Relaxed structures from a DFT study of Ni on Si's site at the C core of the basal 90° Shockley partial in SiC (P63mc)

They can include metastable forms and reference structures, such as a clean host or a free molecule. Learned potentials proposed many of the starting structures, and made any amorphous part.

The defect in the dipole's cell (C448NiSi447, charge -1, net moment 3 μB), relaxed in r2SCAN:
896
Lattice="19.5304 -20.1947 -1.4829 17.7455 20.1947 1.5496 0 0 12.3107" pbc="T T T"
C 7.011 -2.972 -0.088
Si 5.321 -2.247 -0.096
C 19.103 -17.97 -0.034
Si 20.906 -17.349 -0.034
C 20.985 -15.451 -0.01
C 15.689 -15.425 -0.015
Si 17.465 -14.803 -0.009
Si 22.78 -14.829 -0.003
C 17.499 -12.909 0.013
C 22.815 -12.919 0.024
Si 15.737 -12.277 0.014
Si 21.043 -12.287 0.021
Si 26.389 -12.312 0.047
C 10.429 -10.417 0.023
C 15.736 -10.398 0.033
C 21.052 -10.39 0.04
Si 13.963 -9.78 0.033
Si 19.273 -9.761 0.041
Si 24.619 -9.746 0.05
C 8.648 -7.954 0.005
Si 10.419 -7.357 0.036
C 31.812 -5.315 0.027
Si 6.936 -4.842 -0.035
Si 28.179 -4.574 0.036
C 33.735 -2.811 -0.008
C 28.169 -2.6 0.001
Si 31.968 -2.149 -0.023
C 26.399 -10.391 0.053
C 13.941 -7.902 0.051
C 19.25 -7.863 0.06
C 24.615 -7.828 0.065
C 29.973 -7.822 0.052
Si 15.695 -7.259 0.06
Si 21.022 -7.23 0.066
Si 26.399 -7.176 0.067
C 10.412 -5.512 0.06
C 15.644 -5.376 0.084
C 20.968 -5.338 0.088
C 26.383 -5.254 0.081
Si 12.135 -4.817 0.082
Si 17.391 -4.727 0.09
Si 22.737 -4.692 0.095
C 12.081 -2.933 0.128
C 17.277 -2.835 0.114
C 22.62 -2.799 0.125
Si 10.312 -2.405 0.148
Si 15.479 -2.218 0.123
Si 20.792 -2.187 0.119
Si 26.225 -2.075 0.132
C 15.253 -0.334 0.149
C 20.575 -0.304 0.138
Si 18.768 0.323 0.128
Si 13.419 0.278 0.192
Si 24.046 0.369 0.195
C 25.841 -0.22 0.301
C 9.854 -0.572 0.431
C 8.322 -0.569 1.145
C 29.621 -0.194 1.303
Si 7.887 -2.38 1.444
C 2.913 -0.319 1.426
Si 4.756 0.284 1.361
Si 31.412 0.386 1.424
C 4.942 2.185 1.434
Si 6.79 2.778 1.43
Si 18.247 -17.334 1.507
C 23.657 -15.468 1.534
C 18.329 -15.442 1.527
Si 14.834 -14.778 1.528
Si 20.113 -14.814 1.532
C 14.857 -12.895 1.549
Si 7.766 -7.348 1.537
C 7.779 -5.496 1.52
C 4.431 -2.889 1.456
C 30.998 -2.758 1.529
Si 2.714 -2.213 1.455
Si 34.671 -2.185 1.525
Si 29.209 -2.05 1.5
C 34.878 -0.291 1.489
Si 36.685 0.332 1.501
C 31.586 2.274 1.498
Si 33.362 2.881 1.511
Si 28.166 3.02 1.525
C 6.817 4.698 1.504
C 28.179 4.868 1.54
Si 29.949 5.45 1.538
Si 10.43 10.441 1.544
C 15.8 12.31 1.53
C 21.1 12.282 1.534
Si 17.585 12.932 1.528
Si 22.872 12.89 1.536
Si 12.242 12.976 1.528
C 17.644 14.824 1.506
C 22.909 14.762 1.512
Si 14.1 15.486 1.503
Si 19.437 15.453 1.501
C 19.553 17.347 1.471
Si 17.813 17.996 1.471
C 20.151 -12.913 1.556
C 25.487 -12.936 1.58
Si 13.092 -12.273 1.551
Si 18.384 -12.284 1.556
Si 23.712 -12.293 1.569
C 13.088 -10.407 1.567
C 18.388 -10.394 1.575
C 23.724 -10.386 1.584
Si 11.313 -9.807 1.565
Si 16.613 -9.765 1.576
Si 21.942 -9.754 1.584
Si 27.291 -9.745 1.595
C 11.302 -7.947 1.576
C 16.588 -7.876 1.595
C 21.927 -7.849 1.602
C 27.296 -7.815 1.602
Si 13.052 -7.297 1.591
Si 18.351 -7.243 1.602
Si 23.706 -7.209 1.607
Si 29.08 -7.169 1.59
C 13.018 -5.425 1.617
C 18.295 -5.355 1.624
C 23.665 -5.309 1.628
C 29.092 -5.233 1.577
Si 9.541 -4.917 1.599
Si 14.75 -4.751 1.627
Si 20.053 -4.714 1.631
Si 30.925 -4.659 1.563
Si 25.445 -4.644 1.631
C 10.508 2.091 1.644
C 15.937 2.202 1.648
C 21.248 2.229 1.646
C 26.43 2.389 1.638
Si 12.296 2.768 1.644
Si 17.698 2.837 1.639
Si 22.986 2.876 1.645
C 12.238 4.675 1.603
C 17.614 4.726 1.611
C 22.921 4.76 1.61
Si 8.626 5.293 1.559
Si 14.018 5.331 1.603
Si 19.378 5.365 1.607
Si 24.663 5.431 1.596
C 8.637 7.229 1.556
C 13.993 7.241 1.579
C 19.339 7.257 1.583
C 24.643 7.3 1.577
C 29.954 7.319 1.558
Si 12.205 7.867 1.569
Si 17.558 7.879 1.578
Si 22.869 7.894 1.579
Si 28.18 7.921 1.562
C 12.207 9.782 1.551
C 17.55 9.77 1.557
C 22.856 9.765 1.563
Si 15.776 10.408 1.551
Si 21.089 10.397 1.556
Si 26.397 10.38 1.566
C 9.558 -3.092 1.661
C 14.65 -2.86 1.658
C 19.934 -2.821 1.655
C 25.35 -2.745 1.668
Si 12.862 -2.258 1.676
Si 18.124 -2.201 1.654
Si 23.486 -2.156 1.669
C 17.919 -0.316 1.668
C 23.218 -0.278 1.72
Si 16.102 0.309 1.679
Si 21.417 0.338 1.681
C 12.566 -0.377 1.753
Si 10.676 0.188 1.874
Si 26.623 0.544 1.883
Si 7.488 0.214 2.711
Si 28.832 0.548 2.806
C 5.613 -0.36 2.881
C 19.103 -17.97 3.044
Si 20.904 -17.347 3.044
Si 6.934 -4.851 3.045
C 7.009 -2.984 2.995
Si 5.332 -2.251 2.973
C 32.236 -0.263 2.977
Si 2.068 0.32 2.964
Si 34.037 0.349 3.022
C 7.683 2.114 2.97
C 2.24 2.214 2.985
C 34.205 2.239 3.048
C 29.008 2.394 3.042
Si 4.062 2.824 2.975
Si 30.768 2.943 3.044
Si 5.931 5.34 3.036
C 14.976 14.841 3.045
C 20.287 14.803 3.046
Si 22.069 15.421 3.044
Si 16.78 15.466 3.041
C 16.894 17.363 3.015
C 20.984 -15.45 3.069
C 15.689 -15.425 3.063
Si 17.464 -14.803 3.069
Si 22.778 -14.828 3.075
C 17.499 -12.908 3.091
C 22.814 -12.919 3.102
Si 15.737 -12.277 3.092
Si 21.043 -12.287 3.099
Si 26.388 -12.311 3.125
C 10.428 -10.417 3.101
C 15.736 -10.397 3.11
C 21.052 -10.39 3.118
C 26.399 -10.391 3.131
Si 13.963 -9.779 3.11
Si 19.272 -9.761 3.118
Si 24.619 -9.746 3.128
C 8.648 -7.953 3.083
C 13.941 -7.901 3.128
C 19.25 -7.863 3.138
C 24.615 -7.828 3.143
C 29.973 -7.822 3.13
Si 10.419 -7.356 3.114
Si 15.695 -7.259 3.137
Si 21.022 -7.231 3.144
Si 26.399 -7.176 3.144
C 10.412 -5.51 3.138
C 31.812 -5.315 3.105
Si 28.179 -4.574 3.114
C 33.735 -2.811 3.07
C 28.168 -2.6 3.079
Si 31.968 -2.149 3.055
Si 9.537 2.692 3.134
C 9.528 4.632 3.117
C 14.936 4.71 3.148
C 25.545 4.831 3.136
C 30.812 4.816 3.072
Si 11.318 5.297 3.131
Si 16.708 5.353 3.144
Si 22.03 5.381 3.145
Si 27.3 5.466 3.09
C 11.311 7.224 3.11
C 16.671 7.252 3.121
C 21.996 7.266 3.122
C 27.295 7.325 3.099
Si 9.53 7.868 3.095
Si 14.884 7.873 3.114
Si 20.219 7.883 3.119
Si 25.519 7.912 3.112
C 9.537 9.793 3.084
C 14.882 9.773 3.093
C 20.207 9.766 3.098
C 25.511 9.771 3.106
Si 13.105 10.418 3.087
Si 18.438 10.403 3.092
Si 23.738 10.386 3.099
C 13.127 12.331 3.07
C 18.457 12.298 3.07
C 23.739 12.257 3.08
Si 14.92 12.945 3.066
Si 20.234 12.918 3.069
C 15.644 -5.376 3.161
C 20.968 -5.338 3.165
C 26.383 -5.254 3.159
Si 12.136 -4.817 3.16
Si 17.391 -4.727 3.167
Si 22.737 -4.692 3.173
C 12.083 -2.934 3.206
C 17.277 -2.835 3.191
C 22.62 -2.799 3.203
Si 10.316 -2.404 3.225
Si 15.478 -2.219 3.199
Si 20.792 -2.187 3.196
Si 26.224 -2.075 3.21
C 15.252 -0.334 3.225
C 20.576 -0.304 3.216
Si 18.768 0.323 3.205
C 13.244 2.171 3.195
C 18.605 2.215 3.182
C 23.866 2.26 3.19
Si 15.016 2.817 3.181
Si 20.355 2.851 3.179
Si 25.569 2.97 3.175
C 20.275 4.737 3.151
Si 13.418 0.278 3.266
Si 24.046 0.369 3.273
C 25.841 -0.22 3.379
C 9.894 -0.572 3.52
C 8.303 -0.55 4.161
C 29.62 -0.194 4.38
Si 4.761 0.292 4.442
C 4.437 -2.876 4.529
Si 7.888 -2.383 4.515
Si 2.715 -2.213 4.53
C 2.928 -0.318 4.493
Si 31.411 0.386 4.502
C 4.938 2.186 4.51
Si 6.779 2.77 4.512
Si 17.811 17.996 4.55
C 17.999 19.891 4.526
Si 18.247 -17.333 4.585
C 23.657 -15.47 4.611
C 18.328 -15.441 4.605
Si 14.834 -14.777 4.605
Si 20.112 -14.813 4.611
C 14.857 -12.895 4.627
C 20.151 -12.913 4.634
Si 13.092 -12.272 4.628
Si 18.384 -12.284 4.634
Si 23.713 -12.295 4.646
C 13.088 -10.407 4.645
Si 11.313 -9.807 4.643
Si 7.767 -7.348 4.616
C 7.779 -5.496 4.599
Si 30.924 -4.659 4.641
C 30.998 -2.758 4.607
Si 34.67 -2.185 4.603
Si 29.208 -2.05 4.578
C 34.877 -0.291 4.568
Si 36.682 0.333 4.58
C 31.586 2.275 4.575
Si 33.361 2.881 4.589
Si 28.166 3.02 4.603
C 6.819 4.683 4.573
C 28.179 4.868 4.618
Si 8.626 5.288 4.638
Si 29.949 5.45 4.616
C 8.636 7.224 4.633
C 29.954 7.319 4.636
Si 12.203 7.865 4.647
Si 28.18 7.921 4.64
C 12.207 9.78 4.628
C 17.55 9.77 4.635
C 22.856 9.765 4.641
Si 10.43 10.44 4.622
Si 15.776 10.408 4.629
Si 21.089 10.397 4.634
Si 26.397 10.381 4.643
C 15.8 12.31 4.608
C 21.099 12.281 4.612
Si 17.585 12.932 4.605
Si 22.872 12.887 4.614
Si 12.242 12.976 4.606
C 17.644 14.823 4.584
C 22.908 14.759 4.591
Si 14.1 15.486 4.581
Si 19.436 15.452 4.579
C 19.551 17.347 4.551
C 25.488 -12.941 4.656
C 18.388 -10.394 4.653
C 23.725 -10.387 4.662
Si 16.613 -9.765 4.653
Si 21.942 -9.755 4.661
Si 27.292 -9.745 4.673
C 11.302 -7.947 4.654
C 16.588 -7.876 4.673
C 21.928 -7.85 4.68
C 27.296 -7.815 4.68
Si 13.053 -7.298 4.668
Si 18.351 -7.243 4.679
Si 23.706 -7.209 4.685
Si 29.08 -7.169 4.668
C 13.019 -5.426 4.694
C 18.295 -5.355 4.701
C 23.665 -5.309 4.705
C 29.092 -5.233 4.655
Si 9.54 -4.914 4.676
Si 14.751 -4.752 4.704
Si 20.053 -4.714 4.708
Si 25.445 -4.644 4.709
C 9.557 -3.085 4.738
C 14.652 -2.86 4.736
C 19.934 -2.821 4.732
C 25.35 -2.745 4.746
Si 18.124 -2.201 4.731
Si 23.486 -2.156 4.746
C 17.92 -0.316 4.744
C 10.509 2.087 4.722
C 15.938 2.202 4.725
C 21.248 2.229 4.723
C 26.43 2.389 4.716
Si 12.3 2.768 4.721
Si 17.699 2.837 4.716
Si 22.986 2.876 4.723
C 12.237 4.673 4.68
C 17.615 4.726 4.688
C 22.921 4.76 4.688
Si 14.018 5.331 4.68
Si 19.378 5.365 4.685
Si 24.663 5.431 4.674
C 13.992 7.24 4.656
C 19.339 7.257 4.661
C 24.643 7.3 4.655
Si 17.558 7.879 4.656
Si 22.869 7.894 4.657
Si 12.866 -2.26 4.753
C 12.578 -0.378 4.834
C 23.218 -0.279 4.798
Si 16.104 0.308 4.755
Si 21.417 0.338 4.759
Si 10.702 0.185 4.959
Si 26.623 0.544 4.961
Si 7.49 0.213 5.808
Si 28.832 0.548 5.884
C 5.618 -0.357 5.957
Si 2.077 0.32 6.04
C 7.683 2.112 6.044
C 19.103 -17.97 6.121
Si 20.905 -17.347 6.123
C 20.984 -15.451 6.146
C 15.689 -15.425 6.141
Si 17.464 -14.803 6.147
Si 6.936 -4.847 6.123
C 7.015 -2.976 6.072
C 33.734 -2.811 6.148
Si 5.336 -2.251 6.054
Si 31.967 -2.149 6.132
C 32.235 -0.262 6.055
Si 34.035 0.349 6.1
C 2.241 2.213 6.062
C 34.205 2.239 6.126
C 29.008 2.394 6.12
Si 4.059 2.824 6.058
Si 30.768 2.943 6.122
C 30.812 4.816 6.149
Si 5.931 5.334 6.113
C 13.127 12.33 6.148
C 18.458 12.299 6.148
Si 14.92 12.945 6.143
Si 20.235 12.919 6.147
C 14.975 14.841 6.123
C 20.289 14.806 6.124
Si 22.072 15.424 6.12
Si 16.779 15.466 6.119
C 16.893 17.363 6.094
Si 22.779 -14.829 6.155
C 17.499 -12.908 6.169
C 22.815 -12.92 6.179
Si 15.737 -12.277 6.169
Si 21.043 -12.288 6.177
Si 26.388 -12.313 6.202
C 10.428 -10.417 6.179
C 15.736 -10.398 6.188
C 21.052 -10.39 6.196
C 26.399 -10.392 6.207
Si 13.963 -9.78 6.187
Si 19.273 -9.761 6.196
Si 24.619 -9.747 6.205
C 8.648 -7.953 6.161
C 13.942 -7.903 6.205
C 19.25 -7.863 6.215
C 24.615 -7.828 6.22
C 29.973 -7.822 6.207
Si 10.419 -7.355 6.191
Si 15.696 -7.259 6.214
Si 21.022 -7.231 6.221
Si 26.399 -7.176 6.222
C 10.412 -5.508 6.214
C 15.645 -5.377 6.238
C 20.968 -5.338 6.243
C 26.383 -5.254 6.236
C 31.812 -5.315 6.183
Si 12.138 -4.819 6.237
Si 17.392 -4.728 6.244
Si 28.179 -4.574 6.192
C 28.168 -2.6 6.157
Si 9.543 2.69 6.215
C 9.528 4.628 6.196
C 14.935 4.71 6.225
C 20.275 4.737 6.228
C 25.545 4.831 6.214
Si 11.318 5.296 6.21
Si 16.708 5.353 6.222
Si 22.03 5.381 6.223
Si 27.3 5.466 6.168
C 11.31 7.222 6.188
C 16.671 7.252 6.198
C 21.996 7.266 6.2
C 27.295 7.325 6.177
Si 9.53 7.866 6.172
Si 14.884 7.872 6.192
Si 20.219 7.883 6.197
Si 25.519 7.912 6.19
C 9.537 9.792 6.161
C 14.882 9.773 6.171
C 20.207 9.766 6.176
C 25.511 9.772 6.183
Si 13.105 10.417 6.165
Si 18.438 10.404 6.17
Si 23.738 10.386 6.177
C 23.74 12.257 6.158
Si 22.737 -4.692 6.25
C 12.086 -2.936 6.282
C 17.279 -2.836 6.268
C 22.62 -2.799 6.28
Si 10.321 -2.406 6.304
Si 15.482 -2.219 6.276
Si 20.792 -2.187 6.274
Si 26.224 -2.075 6.288
C 15.259 -0.334 6.302
C 20.575 -0.304 6.293
Si 13.43 0.277 6.345
Si 18.768 0.322 6.283
C 13.246 2.17 6.273
C 18.605 2.215 6.259
C 23.866 2.26 6.268
Si 15.017 2.817 6.259
Si 20.355 2.851 6.257
Si 25.569 2.97 6.253
Si 24.046 0.369 6.351
C 25.84 -0.22 6.456
C 9.902 -0.572 6.59
C 8.32 -0.552 7.225
C 29.62 -0.194 7.458
Si 4.767 0.292 7.531
C 4.439 -2.875 7.606
Si 7.894 -2.378 7.601
Si 2.717 -2.213 7.609
C 2.933 -0.318 7.571
C 34.877 -0.291 7.643
Si 31.411 0.386 7.58
C 4.94 2.185 7.589
Si 6.78 2.771 7.597
C 6.82 4.682 7.65
C 19.554 17.349 7.627
Si 17.812 17.996 7.627
C 18.006 19.891 7.601
Si 18.247 -17.334 7.663
C 23.658 -15.471 7.689
C 18.329 -15.441 7.683
Si 14.834 -14.777 7.683
Si 20.113 -14.814 7.689
C 14.857 -12.895 7.705
C 20.151 -12.913 7.711
C 25.488 -12.94 7.732
Si 13.092 -12.272 7.706
Si 18.384 -12.284 7.711
Si 23.713 -12.295 7.723
C 13.088 -10.407 7.722
C 18.388 -10.394 7.731
C 23.725 -10.387 7.74
Si 11.313 -9.807 7.72
Si 16.613 -9.766 7.731
Si 21.942 -9.755 7.739
C 11.302 -7.947 7.73
Si 7.767 -7.347 7.694
Si 13.054 -7.3 7.745
Si 29.08 -7.169 7.745
C 7.78 -5.494 7.677
C 29.092 -5.233 7.732
Si 30.924 -4.659 7.719
C 30.998 -2.758 7.685
Si 34.67 -2.185 7.68
Si 29.208 -2.05 7.655
Si 36.684 0.333 7.656
C 31.586 2.275 7.653
Si 33.361 2.881 7.667
Si 28.166 3.02 7.68
C 28.179 4.868 7.696
Si 8.626 5.287 7.717
Si 29.949 5.45 7.694
C 8.636 7.223 7.71
C 13.992 7.24 7.734
C 19.339 7.257 7.739
C 24.643 7.3 7.733
C 29.954 7.319 7.714
Si 12.203 7.865 7.725
Si 17.558 7.879 7.734
Si 22.869 7.894 7.735
Si 28.18 7.921 7.717
C 12.207 9.78 7.706
C 17.551 9.771 7.713
C 22.856 9.765 7.718
Si 10.429 10.44 7.699
Si 15.776 10.408 7.706
Si 21.089 10.397 7.712
Si 26.397 10.381 7.721
C 15.8 12.31 7.686
C 21.1 12.283 7.69
Si 17.585 12.932 7.683
Si 22.873 12.889 7.691
Si 12.242 12.976 7.684
C 17.645 14.824 7.662
C 22.91 14.764 7.668
Si 14.099 15.486 7.658
Si 19.437 15.453 7.657
Si 27.291 -9.745 7.75
C 16.588 -7.876 7.751
C 21.927 -7.85 7.757
C 27.296 -7.815 7.757
Si 18.351 -7.243 7.757
Si 23.706 -7.209 7.763
C 13.022 -5.429 7.77
C 18.295 -5.355 7.78
C 23.664 -5.309 7.783
Si 9.542 -4.915 7.754
Si 14.753 -4.754 7.781
Si 20.053 -4.714 7.786
Si 25.445 -4.645 7.786
C 9.561 -3.086 7.816
C 14.657 -2.862 7.812
C 19.934 -2.821 7.81
C 25.35 -2.745 7.824
Si 12.873 -2.264 7.83
Si 18.124 -2.202 7.809
Si 23.486 -2.157 7.824
C 17.92 -0.317 7.823
Si 16.104 0.308 7.834
Si 21.417 0.338 7.837
C 10.512 2.081 7.801
C 15.938 2.201 7.803
C 21.248 2.229 7.801
C 26.43 2.389 7.794
Si 12.3 2.767 7.8
Si 17.699 2.836 7.794
Si 22.986 2.876 7.801
C 12.237 4.673 7.758
C 17.614 4.726 7.766
C 22.921 4.76 7.766
Si 14.018 5.33 7.758
Si 19.378 5.365 7.762
Si 24.663 5.431 7.751
C 12.59 -0.381 7.907
C 23.218 -0.279 7.876
Si 10.722 0.174 8.031
Si 26.623 0.544 8.038
Si 7.496 0.225 8.899
C 5.629 -0.36 9.042
Si 28.832 0.548 8.962
Si 5.338 -2.251 9.138
C 32.236 -0.263 9.132
Si 2.074 0.32 9.117
C 7.687 2.117 9.123
C 2.243 2.213 9.139
Si 4.065 2.821 9.143
C 19.104 -17.97 9.199
Si 20.907 -17.349 9.201
C 20.985 -15.452 9.224
C 15.689 -15.425 9.218
Si 17.464 -14.803 9.225
Si 22.781 -14.83 9.232
C 17.499 -12.909 9.246
Si 15.737 -12.277 9.247
C 8.648 -7.953 9.238
Si 6.936 -4.846 9.203
C 7.014 -2.977 9.152
C 33.735 -2.811 9.225
C 28.168 -2.6 9.234
Si 31.968 -2.149 9.21
Si 34.037 0.349 9.177
C 34.205 2.239 9.203
C 29.008 2.394 9.197
Si 30.768 2.943 9.2
C 30.812 4.816 9.227
Si 5.933 5.333 9.194
Si 27.3 5.466 9.246
C 9.537 9.793 9.238
C 14.882 9.773 9.248
Si 13.105 10.418 9.242
Si 18.438 10.404 9.248
C 13.127 12.331 9.225
C 18.458 12.299 9.226
C 23.74 12.257 9.235
Si 14.92 12.945 9.221
Si 20.236 12.92 9.224
C 14.976 14.841 9.201
C 20.29 14.807 9.201
Si 22.073 15.425 9.199
Si 16.78 15.466 9.196
C 16.894 17.363 9.17
C 22.815 -12.92 9.256
Si 21.044 -12.288 9.255
Si 26.389 -12.313 9.279
C 10.429 -10.417 9.256
C 15.736 -10.398 9.266
C 21.052 -10.39 9.273
C 26.399 -10.392 9.285
Si 13.963 -9.78 9.265
Si 19.273 -9.761 9.274
Si 24.619 -9.747 9.283
C 13.941 -7.902 9.283
C 19.25 -7.864 9.293
C 24.615 -7.828 9.298
C 29.973 -7.822 9.285
Si 10.42 -7.356 9.269
Si 15.695 -7.259 9.293
Si 21.022 -7.231 9.299
Si 26.399 -7.176 9.3
C 10.414 -5.51 9.291
C 15.645 -5.376 9.317
C 20.967 -5.338 9.321
C 26.383 -5.254 9.314
C 31.812 -5.315 9.26
Si 12.144 -4.825 9.314
Si 17.391 -4.728 9.323
Si 22.737 -4.692 9.328
Si 28.179 -4.574 9.269
C 17.278 -2.836 9.347
C 18.604 2.215 9.337
C 23.866 2.26 9.346
Si 9.541 2.69 9.294
Si 15.016 2.816 9.337
Si 20.355 2.851 9.335
Si 25.569 2.97 9.33
C 9.528 4.629 9.273
C 14.935 4.71 9.303
C 20.275 4.737 9.306
C 25.545 4.831 9.291
Si 11.318 5.296 9.288
Si 16.708 5.352 9.299
Si 22.03 5.381 9.301
C 11.311 7.223 9.266
C 16.671 7.252 9.276
C 21.996 7.266 9.277
C 27.295 7.325 9.255
Si 9.53 7.867 9.25
Si 14.884 7.872 9.269
Si 20.219 7.883 9.274
Si 25.519 7.912 9.268
C 20.207 9.766 9.254
C 25.511 9.772 9.261
Si 23.738 10.386 9.254
C 12.102 -2.949 9.358
C 22.62 -2.799 9.358
Si 10.343 -2.424 9.38
Si 15.48 -2.22 9.355
Si 20.792 -2.187 9.352
Si 26.224 -2.075 9.365
C 15.256 -0.335 9.382
C 20.575 -0.304 9.371
Si 13.424 0.277 9.426
Si 18.768 0.322 9.361
Si 24.046 0.369 9.429
C 13.245 2.17 9.351
C 25.84 -0.22 9.534
C 9.942 -0.6 9.636
C 8.43 -0.612 10.178
C 29.62 -0.194 10.536
C 2.922 -0.319 10.639
Si 4.78 0.284 10.63
Si 18.248 -17.335 10.74
C 4.434 -2.886 10.679
Si 7.906 -2.363 10.677
Si 2.716 -2.211 10.684
Si 29.209 -2.05 10.733
C 34.878 -0.291 10.721
Si 36.686 0.332 10.734
Si 31.412 0.386 10.657
C 4.944 2.182 10.671
C 31.586 2.275 10.731
Si 6.795 2.747 10.703
Si 33.362 2.881 10.744
C 6.819 4.685 10.725
C 17.644 14.824 10.739
C 22.91 14.761 10.745
Si 14.1 15.486 10.736
Si 19.437 15.453 10.735
C 19.553 17.348 10.703
Si 17.812 17.996 10.703
C 18.003 19.892 10.675
C 23.659 -15.47 10.767
C 18.329 -15.442 10.76
Si 14.834 -14.778 10.761
Si 20.113 -14.814 10.766
C 14.857 -12.895 10.782
C 20.152 -12.913 10.789
C 25.488 -12.939 10.811
Si 13.092 -12.273 10.784
Si 18.384 -12.284 10.789
Si 23.714 -12.295 10.801
C 13.088 -10.407 10.8
C 18.388 -10.394 10.808
C 23.725 -10.386 10.817
Si 11.313 -9.807 10.798
Si 16.613 -9.765 10.809
Si 21.943 -9.754 10.817
Si 27.291 -9.745 10.828
C 11.302 -7.947 10.808
C 16.588 -7.876 10.829
C 21.927 -7.849 10.835
C 27.296 -7.815 10.835
Si 7.767 -7.348 10.771
Si 13.053 -7.299 10.825
Si 18.351 -7.243 10.835
Si 23.706 -7.209 10.84
Si 29.08 -7.169 10.823
C 7.781 -5.496 10.754
C 29.092 -5.233 10.81
Si 9.542 -4.917 10.833
Si 30.924 -4.659 10.796
C 30.998 -2.758 10.762
Si 34.671 -2.185 10.758
Si 28.166 3.02 10.758
C 12.237 4.674 10.836
C 17.614 4.726 10.844
C 22.921 4.76 10.844
C 28.179 4.868 10.774
Si 8.624 5.288 10.796
Si 14.018 5.33 10.835
Si 19.378 5.365 10.84
Si 24.663 5.431 10.829
Si 29.949 5.45 10.771
C 8.637 7.226 10.787
C 13.992 7.24 10.811
C 19.339 7.257 10.816
C 24.643 7.3 10.81
C 29.954 7.319 10.792
Si 12.204 7.867 10.802
Si 17.558 7.879 10.811
Si 22.869 7.894 10.812
Si 28.18 7.921 10.795
C 12.207 9.782 10.783
C 17.55 9.77 10.79
C 22.856 9.765 10.796
Si 10.43 10.441 10.777
Si 15.776 10.408 10.784
Si 21.089 10.397 10.789
Si 26.397 10.381 10.799
C 15.8 12.31 10.763
C 21.1 12.282 10.767
Si 17.585 12.932 10.761
Si 22.873 12.888 10.768
Si 12.242 12.976 10.761
C 13.02 -5.428 10.852
C 18.295 -5.355 10.857
C 23.664 -5.309 10.861
Si 14.751 -4.753 10.861
Si 20.053 -4.714 10.864
Si 25.445 -4.644 10.864
C 9.567 -3.093 10.892
C 14.653 -2.861 10.892
C 19.934 -2.821 10.888
C 25.35 -2.745 10.902
Si 12.867 -2.261 10.91
Si 18.124 -2.201 10.887
Si 23.486 -2.157 10.902
C 17.919 -0.316 10.901
Si 16.103 0.308 10.913
Si 21.417 0.338 10.914
C 10.505 2.087 10.878
C 15.937 2.201 10.881
C 21.248 2.229 10.879
C 26.43 2.389 10.871
Si 12.296 2.766 10.877
Si 17.698 2.836 10.872
Si 22.986 2.876 10.878
C 12.574 -0.379 10.99
C 23.218 -0.279 10.954
Si 10.683 0.186 11.108
Si 26.623 0.544 11.116
Ni 7.52 0.215 11.91
Si 28.832 0.548 12.039
C 5.53 -0.399 12.139
C 32.236 -0.263 12.21
Si 2.079 0.316 12.194
C 2.243 2.211 12.217
C 7.713 2.205 12.225
Si 4.065 2.82 12.214
C 16.894 17.363 12.248
Si 34.037 0.349 12.255
C 34.206 2.239 12.281
C 29.008 2.394 12.275
Si 30.768 2.943 12.277
C 30.812 4.816 12.305
Si 5.935 5.333 12.268
Si 27.3 5.466 12.323
C 11.315 7.23 12.343
C 27.295 7.325 12.332
Si 9.531 7.868 12.327
Si 14.884 7.873 12.347
Si 25.519 7.912 12.345
C 9.538 9.794 12.316
C 14.882 9.773 12.326
C 20.207 9.766 12.332
C 25.511 9.771 12.339
Si 13.105 10.418 12.32
Si 18.438 10.404 12.325
Si 23.738 10.386 12.332
C 13.127 12.331 12.303
C 18.457 12.298 12.303
C 23.74 12.257 12.313
Si 14.92 12.945 12.299
Si 20.235 12.919 12.302
C 14.976 14.841 12.278
C 20.288 14.804 12.278
Si 22.071 15.423 12.274
Si 16.78 15.466 12.274
C 13.243 2.171 12.429
C 18.604 2.215 12.415
C 23.866 2.26 12.423
Si 9.529 2.709 12.371
Si 15.014 2.817 12.414
Si 20.355 2.851 12.412
Si 25.569 2.97 12.408
C 9.541 4.65 12.351
C 14.935 4.71 12.381
C 20.275 4.737 12.384
C 25.545 4.831 12.369
Si 11.321 5.305 12.365
Si 16.707 5.353 12.377
Si 22.03 5.381 12.378
C 16.671 7.252 12.353
C 21.996 7.266 12.355
Si 20.219 7.883 12.352
C 18.004 19.891 13.755
